First-principles data

Task: estimate the r2SCAN meta-GGA result for the hafnium iron silicide Hf$_3$FeSi$_3$ [Cmcm, no. 63].
Answer: maximum local magnetic moment 2.14 Bohr magnetons, saturation magnetization 0.00 T, absolute value of the spin polarization at E$_F$ 0.00 % and energy of the lowest non-ferromagnetic order relative to the ferromagnetic state -78 meV per magnetic atom

Task: estimate the optB86b-vdW result for NiV2F12 [R-3] (remark: the magnetic order is undecided).
Answer: maximum local magnetic moment 1.66 Bohr magnetons, saturation magnetization 0.13 T and energy of the lowest non-ferromagnetic order relative to the ferromagnetic state -2 meV per magnetic atom

Q: What does r2SCAN meta-GGA give for the protactinium cobalt telluride PaCo$_4$Te [R3m, no. 160]?
A: The maximum local magnetic moment is 1.76 Bohr magnetons, the saturation magnetization is 0.63 T and the absolute value of the spin polarization at E$_F$ is 94 %.

Q: What does r2SCAN meta-GGA give for Nb$_8$O$_7$N$_9$ [P1, no. 1] (remark: the magnetic order is undecided)?
A: The maximum local magnetic moment is 0.57 Bohr magnetons and the saturation magnetization is 0.05 T.

Q: What does r2SCAN meta-GGA give for Sc9Co4Ga2Ge [P4/mmm] (remark: the magnetic order is undecided)?
A: The maximum local magnetic moment is 1.43 Bohr magnetons, the saturation magnetization is 0.19 T, the absolute value of the spin polarization at E$_F$ is 50 % and the energy of the lowest non-ferromagnetic order relative to the ferromagnetic state is 1 meV per magnetic atom.

Q: What does r²SCAN+rVV10 give for GdCu$_8$Cd$_3$Ge$_4$AsTe$_4$Se$_{11}$ [Pm, no. 6] (remark: the magnetic order is undecided)?
A: The maximum local magnetic moment is 7.00 Bohr magnetons, the saturation magnetization is 0.11 T and the energy of the lowest non-ferromagnetic order relative to the ferromagnetic state is 1 meV per magnetic atom.

Q: What does r2SCAN meta-GGA give for the lanthanum copper rhodium oxide La$_7$Cu$_6$RhO$_{21}$ [P$\bar{1}$, no. 2]?
A: The maximum local magnetic moment is 0.73 Bohr magnetons and the saturation magnetization is 0.06 T.

Q: What does r²SCANh give for CrRu$_{12}$Ge$_{10}$As [P3, no. 143]?
A: The maximum local magnetic moment is 3.01 Bohr magnetons, the saturation magnetization is 0.00 T and the energy of the lowest non-ferromagnetic order relative to the ferromagnetic state is -5 meV per magnetic atom.

Q: What does r2SCAN meta-GGA give for the yttrium ruthenium silicide Y$_3$RuSi$_3$ [C2/m, no. 12] (remark: the magnetic order is undecided)?
A: The maximum local magnetic moment is 0.09 Bohr magnetons, the saturation magnetization is 0.04 T, the absolute value of the spin polarization at E$_F$ is 42 % and the energy of the lowest non-ferromagnetic order relative to the ferromagnetic state is 2 meV per magnetic atom.

Q: What does r2SCAN meta-GGA give for GaV2O4 [I41/amd]?
A: The maximum local magnetic moment is 1.78 Bohr magnetons, the saturation magnetization is 0.00 T, the absolute value of the spin polarization at E$_F$ is 0.00 % and the energy of the lowest non-ferromagnetic order relative to the ferromagnetic state is -186 meV per magnetic atom.

Task: estimate the r2SCAN meta-GGA result for Li$_{31}$CmPO$_8$Cl$_{15}$ [P4mm, no. 99] (remark: the magnetic order is undecided).
Answer: maximum local magnetic moment 6.34 Bohr magnetons, saturation magnetization 0.11 T and energy of the lowest non-ferromagnetic order relative to the ferromagnetic state 0.0 meV per magnetic atom

Q: What does r²SCAN+U give for the potassium molybdenum oxide K$_7$Mo$_3$O$_{13}$ [Cmc2$_1$, no. 36] (remark: the magnetic order is undecided)?
A: The maximum local magnetic moment is 0.94 Bohr magnetons, the saturation magnetization is 0.02 T and the energy of the lowest non-ferromagnetic order relative to the ferromagnetic state is 0.0 meV per magnetic atom.

Q: What does r2SCAN meta-GGA give for the lithium nickel oxide Li$_2$Ni$_3$O$_6$ [C2/m, no. 12]?
A: The maximum local magnetic moment is 1.58 Bohr magnetons, the saturation magnetization is 0.00 T and the energy of the lowest non-ferromagnetic order relative to the ferromagnetic state is -7 meV per magnetic atom.

Q: What does r2SCAN meta-GGA give for Na$_3$Pd$_{12}$Ag intermetallic [Im$\bar{3}$m, no. 229] (remark: the magnetic order is undecided)?
A: The maximum local magnetic moment is 0.15 Bohr magnetons, the saturation magnetization is 0.08 T, the absolute value of the spin polarization at E$_F$ is 5 % and the energy of the lowest non-ferromagnetic order relative to the ferromagnetic state is 1 meV per magnetic atom.

Task: estimate the r2SCAN meta-GGA result for WCrSn [P4/nmm].
Answer: maximum local magnetic moment 2.26 Bohr magnetons, saturation magnetization 0.00 T, absolute value of the spin polarization at E$_F$ 0.00 % and energy of the lowest non-ferromagnetic order relative to the ferromagnetic state -158 meV per magnetic atom

Task: estimate the r²SCAN+U result for V$_2$SiO$_4$ [Fd$\bar{3}$m, no. 227].
Answer: maximum local magnetic moment 2.14 Bohr magnetons, saturation magnetization 0.00 T and energy of the lowest non-ferromagnetic order relative to the ferromagnetic state -350 meV per magnetic atom